Calculated properties

compound, system, functional, remark, thermochemical threshold energy at 0 K [eV]
electron-impact ion-pair formation from gas-phase Mo(C2H4)(CO)3 producing Mo(CO)3⁻ and C2H4⁺, -, CCSD(T)//ωB97X-D3(BJ), not checked against measurements, 10.37
the gas-phase dissociative electron attachment e⁻ + TeMe(NHtBu) → Te(NHtBu)⁻ + CH3, -, CCSD(T)//ωB97X-D3(BJ), not checked against measurements, 0.51
the gas-phase dissociative ionization e⁻ + BMe3(SMe2) → BMe3 + Me2S⁺ + 2 e⁻, -, ωB97M-V//ωB97X-D3(BJ), not checked against measurements, 8.84
gas-phase ion-pair formation e⁻ + YCl3(NMe3) → YCl3⁻ + NMe3⁺ + e⁻, -, B2GP-PLYP-D3(BJ)//ωB97X-D3(BJ), not checked against measurements, 8.05
gas-phase dissociative ionization e⁻ + SiF3(iPr-amd) → SiF2(iPr-amd)⁺ + F + 2 e⁻, "iPr-amd: N,N'-diisopropylacetamidinato", r²SCAN-D4//ωB97X-D3(BJ), not checked against measurements, 11.43
gas-phase dissociative electron attachment e⁻ + BMe2(Me-amd) → BMe(Me-amd)⁻ + CH3, "Me-amd: N,N'-dimethylacetamidinato", CCSD(T)//ωB97X-D3(BJ), not checked against measurements, 3.23
gas-phase dissociative electron attachment e⁻ + SeMe(OSiMe3) → SeMe + OSiMe3⁻, -, PBE0-D3(BJ)//ωB97X-D3(BJ), not checked against measurements, -0.04
the gas-phase dissociative electron attachment e⁻ + MoMeCl5 → MoMeCl4⁻ + Cl, -, CCSD(T)//ωB97X-D3(BJ), not checked against measurements; a large triples correction, -2.36
the gas-phase ion-pair formation e⁻ + Mg(OH)(acac) → Mg(acac)⁺ + OH⁻ + e⁻, acac: acetylacetonato, CCSD(T)//ωB97X-D3(BJ), not checked against measurements, 9.11
"polar dissociation of gaseous SbH2(NiPr2) under electron impact (negative ion: SbH2⁻, positive ion: rearranged NiPr2⁺)", -, CCSD(T)//ωB97X-D3(BJ), not checked against measurements, 5.34
gas-phase dissociative ionization e⁻ + Co(CO)(NO)(NMe3) → Co(NO)(NMe3)⁺ + CO + 2 e⁻, -, PBE0-D3(BJ)//ωB97X-D3(BJ), not checked against measurements; a ground state's spin is unsure, 7.35
electron-impact ion-pair formation from gas-phase Cr(CO)4(PF3) producing Cr(CO)3(PF3)⁻ and CO⁺, -, PBE0-D3(BJ)//ωB97X-D3(BJ), not checked against measurements, 13.78